DFT results

| Compound | Case | Functional | Remark | Result |
|---|---|---|---|---|
| amorphous InGaZnO₄ with a low mass density of 4.75 g cm⁻³ | O atom (bonded to 1 Ga and 3 Zn at 1.90 to 2.07 Å), quenched sample no. 6, free of defects | r²SCAN with semicore states | such values missed their lab check; a learned potential made the glass | quadrupole coupling C_Q of ¹⁷O -3.22 MHz |
| amorphous multicomponent oxide with In, Ga and Zn cations in a mole ratio of 2:1:1 | O atom (bonded to 1 In and 2 Ga; 3.70 Å from the defect) at interstitial H (charge +1; as a hydroxyl; nearest metals Zn at 2.3 Å, Zn at 2.3 Å, In at 2.6 Å, Ga at 2.8 Å and In at 3.0 Å) | HSE06 on r²SCAN geometries | such values missed their lab check; a learned potential made the glass | quadrupole coupling C_Q of ¹⁷O 5.93 MHz |
| amorphous multicomponent oxide with In, Ga and Zn cations in a mole ratio of 4:2:3 | O atom (neighbours Ga at 1.89 Å (which has 4 O), Zn at 1.97 Å (4 O), In at 2.13 Å (5 O), In at 2.21 Å (5 O); 2.91 Å from the defect) at an O vacancy (charge +2; the missing O was bonded to 1 In, 1 Ga and 2 Zn; nearest metals Zn at 2.1 Å, In at 2.5 Å, Ga at 2.6 Å, Zn at 2.7 Å and Zn at 3.5 Å) | DFT-r2SCAN | such values missed their lab check; a learned potential made the glass; includes a lasting rearrangement of the glass | quadrupole coupling C_Q of ¹⁷O 1.35 MHz; field-gradient asymmetry η 0.60 |
| amorphous indium gallium oxide with an atomic In:Ga ratio of 1:1 | O atom (bonded to 1 In and 2 Ga; to 2 In and 2 Ga without the defect; 2.91 Å from the defect) at an O vacancy holding two H (charge 0; as two H on metals; the missing O was bonded to 2 In and 1 Ga; nearest metals Ga at 1.9 Å, In at 2.1 Å, In at 2.2 Å, Ga at 3.6 Å and In at 3.7 Å) | DFT-r2SCAN | such values missed their lab check; a learned potential made the glass | quadrupole coupling C_Q of ¹⁷O 4.37 MHz; field-gradient asymmetry η 0.24 |
| a-In₂O₃ | O atom (bonded to 4 In at 2.13 to 2.29 Å), quenched sample no. 1, free of defects | LAK on r²SCAN geometries | such values missed their lab check; a learned potential made the glass | quadrupole coupling C_Q of ¹⁷O 2.41 MHz |
| amorphous indium gallium oxide with an atomic In:Ga ratio of 3:1 | O atom (bonded to 4 In at 2.07 to 2.60 Å), quenched sample no. 1, free of defects | HSE06 on r²SCAN geometries | such values missed their lab check; a learned potential made the glass | quadrupole coupling C_Q of ¹⁷O 4.21 MHz |